formula & symmetry & theory & E$_{form}$ [eV atom⁻¹] \\
\hline
CsRbPb2Cl6 & Pmn21 & PBEsol & -1.6 \\